DFT results

Ruddlesden–Popper (RP) compound Sr2TiO4, (001) film biaxially strained by 0%, I4/mmm structure, indexed on the parent RP cell with a ≤ b, single domain, clamped at constant strain, 0 K
functional: r2SCAN+rVV10 with PBEsol's Born charges and ε∞
remark: this method missed its lab check
permittivity between fields of ±1 MV/cm (normal to the film): 18.9
polarization induced by 1 MV/cm (normal to the film): 1.58 μC/cm²
energy density stored at 1 MV/cm (normal to the film): 0.79 J/cm³

rutile TiO2 supercell (8 formula units) containing 1 oxygen vacancy and 2 Al substituting for Ti, single-domain epitaxial (001) film at 0 K, biaxial strain of 0%, fixed cell, most stable of the arrangements tested, Cm phase, ideal rutile frame with a ≤ b
functional: GGA-PBEsol
remark: the same calculation in r2SCAN+rVV10 missed its lab check; undoped rutile TiO2 comes out much too soft
permittivity between fields of ±1 MV/cm (normal to the film): 75.8
polarization induced by 1 MV/cm (normal to the film, in the stiffer sense): 6.20 μC/cm²
energy density stored at 1 MV/cm (normal to the film, in the stiffer sense): 2.96 J/cm³

defective SrHfO3 in the perovskite structure with 1 O vacancy and 1 Hf-site Ca per 8 f.u., lowest-energy configuration found, zero stress, space group P1, pseudocubic axes a ≤ b ≤ c, single-domain response at 0 K and constant strain
functional: r2SCAN+rVV10 with PBEsol's Born charges and ε∞
remark: not checked against measurements
permittivity between fields of ±1 MV/cm (along a): 30.2
polarization induced by 1 MV/cm (along a, in the stiffer sense): 2.58 μC/cm²
energy density stored at 1 MV/cm (along a, in the stiffer sense): 1.30 J/cm³
polarization induced by 1 MV/cm (along a, in the softer sense): 2.59 μC/cm²
energy density stored at 1 MV/cm (along a, in the softer sense): 1.28 J/cm³

Nd/F co-substituted rutile TiO2 (1 Ti-site Nd and 1 O-site F per 8 f.u.), most stable configuration found, fully relaxed cell, P1 symmetry, parent rutile axes a ≤ b, monodomain response at 0 K and fixed strain
functional: GGA-PBEsol
remark: the same calculation in r2SCAN+rVV10 missed its lab check; the rutile cell is partly reconstructed; the cell is polar, so this may be a frozen ferroelectric's response; undoped rutile TiO2 comes out much too soft
permittivity between fields of ±1 MV/cm (along c): 47.4
polarization induced by 1 MV/cm (along c, in the stiffer sense): 4.07 μC/cm²
energy density stored at 1 MV/cm (along c, in the stiffer sense): 2.02 J/cm³
polarization induced by 1 MV/cm (along c, in the softer sense): 4.14 μC/cm²
energy density stored at 1 MV/cm (along c, in the softer sense): 2.07 J/cm³

BaZrO3 with the perovskite structure, (001) film at +3% biaxial strain, space group Ima2, pseudocubic axes a ≤ b, single domain at 0 K and fixed strain
functional: r2SCAN+rVV10 with PBEsol's Born charges and ε∞
remark: not checked against measurements; functionals disagree on how polar it is; the cell is polar, so this may be a frozen ferroelectric's response; its symmetry isn't settled
permittivity between fields of ±1 MV/cm (normal to the film): 37.1
polarization induced by 1 MV/cm (normal to the film): 3.20 μC/cm²
energy density stored at 1 MV/cm (normal to the film): 1.59 J/cm³

TiO2 (rutile phase, 16-f.u. supercell, 1 Ti replaced with Hf), stress-free, space group Fmmm, the ideal rutile cell's axes a ≤ b, single domain at 0 K and fixed strain
functional: r2SCAN+rVV10 with PBEsol's Born charges and ε∞
remark: this method missed its lab check; functionals disagree on whether it's polar; undoped rutile TiO2 comes out much too soft
permittivity between fields of ±1 MV/cm (along b): 227
polarization induced by 1 MV/cm (along b): 19.98 μC/cm²
energy density stored at 1 MV/cm (along b): 7.45 J/cm³

TiO2 in its rutile form, fully strained epitaxial (100) film on WO2, C2 phase, ideal rutile axes, monodomain, T = 0 K, fixed strain
functional: r2SCAN+rVV10 with PBEsol's Born charges and ε∞
remark: this method missed its lab check; one mode may be slightly unstable; undoped rutile TiO2 comes out much too soft
permittivity between fields of ±1 MV/cm (normal to the film): 68.1
polarization induced by 1 MV/cm (normal to the film): 5.94 μC/cm²
energy density stored at 1 MV/cm (normal to the film): 3.00 J/cm³

Ruddlesden–Popper (RP) compound Sr4Hf3O10, stress-free, space group P21/c, the ideal Ruddlesden-Popper cell's axes a ≤ b, single domain at 0 K and fixed strain
functional: r2SCAN+rVV10 with PBEsol's Born charges and ε∞
remark: not checked against measurements; the Ruddlesden-Popper cell can't hold tilts that may lower it
permittivity between fields of ±1 MV/cm (along b): 28.0
polarization induced by 1 MV/cm (along b): 2.39 μC/cm²
energy density stored at 1 MV/cm (along b): 1.20 J/cm³

anatase TiO2 supercell of 8 formula units with 1 In substituting for Ti and 1 Cl for O, most stable configuration found, fully relaxed cell, monoclinic Cm, parent anatase axes with a ≤ b, monodomain, constant strain, T = 0 K
functional: GGA-PBEsol
remark: the same calculation in r2SCAN+rVV10 missed its lab check; functionals give different forms of the anatase cell; functionals disagree on how polar it is; its symmetry isn't settled
permittivity between fields of ±1 MV/cm (along a): 33.7
polarization induced by 1 MV/cm (along a): 2.90 μC/cm²
energy density stored at 1 MV/cm (along a): 1.42 J/cm³

PbTiO3 with the perovskite structure, stress-free P4mm reference state, axes a_pc ≤ b_pc ≤ c_pc, monodomain at 0 K, fixed-strain boundary conditions
functional: LDA
remark: the same calculation in r2SCAN+rVV10 missed its lab check; functionals give different forms of the perovskite cell; the cell is polar, so this may be a frozen ferroelectric's response
permittivity between fields of ±1 MV/cm (along b): 165
polarization induced by 1 MV/cm (along b): 14.53 μC/cm²
energy density stored at 1 MV/cm (along b): 7.08 J/cm³

anatase TiO2 co-doped with 4 Ga and 4 Ta on Ti sites per 8 formula units, space group P2/c, lowest-energy configuration sampled, fully relaxed at zero pressure, a ≤ b in the parent anatase frame, single domain, strain held fixed, 0 K
functional: GGA-PBEsol
remark: the same calculation in r2SCAN+rVV10 missed its lab check
permittivity between fields of ±1 MV/cm (along b): 15.5
polarization induced by 1 MV/cm (along b): 1.28 μC/cm²
energy density stored at 1 MV/cm (along b): 0.64 J/cm³

Ruddlesden-Popper Sr2TiO4 with 2 La for Sr and 2 Na for Sr in 4 formula units, lowest arrangement found, stress-free, space group Cmm2, the ideal Ruddlesden-Popper cell's axes a ≤ b, single domain at 0 K and fixed strain
functional: GGA-PBEsol
remark: the same calculation in r2SCAN+rVV10 missed its lab check
permittivity between fields of ±1 MV/cm (along a): 50.2
polarization induced by 1 MV/cm (along a): 4.36 μC/cm²
energy density stored at 1 MV/cm (along a): 2.16 J/cm³

perovskite SrTiO3 with 1 Ti for Sr and 1 Sr vacancy in 8 formula units, lowest arrangement found, stress-free, space group P1, pseudocubic axes a ≤ b ≤ c, single domain at 0 K and fixed strain
functional: GGA-PBEsol
remark: the same calculation in r2SCAN+rVV10 missed its lab check; functionals give different space groups; seems to include a switch that may be irreversible; the cell is polar, so this may be a frozen ferroelectric's response; omits the quantum motion that keeps real SrTiO3 non-polar
permittivity between fields of ±1 MV/cm (along a): 88.9
polarization induced by 1 MV/cm (along a, in the stiffer sense): 5.27 μC/cm²
energy density stored at 1 MV/cm (along a, in the stiffer sense): 2.36 J/cm³
polarization induced by 1 MV/cm (along a, in the softer sense): 10.29 μC/cm²
energy density stored at 1 MV/cm (along a, in the softer sense): 2.84 J/cm³

rutile TiO2 codoped with 1 Y_Ti and 1 Sb_Ti per 8 f.u., lowest arrangement found, stress-free, space group C2/m, the ideal rutile cell's axes a ≤ b, single domain at 0 K and fixed strain
functional: r2SCAN+rVV10 with PBEsol's Born charges and ε∞
remark: this method missed its lab check; functionals disagree on whether it's polar; undoped rutile TiO2 comes out much too soft
permittivity between fields of ±1 MV/cm (along c): 131
polarization induced by 1 MV/cm (along c): 11.50 μC/cm²
energy density stored at 1 MV/cm (along c): 5.36 J/cm³

rutile TiO2 codoped with 2 Al_Ti and 2 Ta_Ti per 8 f.u., lowest arrangement found, stress-free, space group Imma, the ideal rutile cell's axes a ≤ b, single domain at 0 K and fixed strain
functional: LDA
remark: the same calculation in r2SCAN+rVV10 missed its lab check; undoped rutile TiO2 comes out much too soft
permittivity between fields of ±1 MV/cm (along c): 88.9
polarization induced by 1 MV/cm (along c): 7.78 μC/cm²
energy density stored at 1 MV/cm (along c): 3.79 J/cm³

rock-salt ZnO, stress-free, space group Fm-3m, pseudocubic axes a ≤ b ≤ c, single domain at 0 K and fixed strain
functional: LDA
remark: not checked against measurements
permittivity between fields of ±1 MV/cm (along c): 24.1
polarization induced by 1 MV/cm (along c): 2.04 μC/cm²
energy density stored at 1 MV/cm (along c): 1.02 J/cm³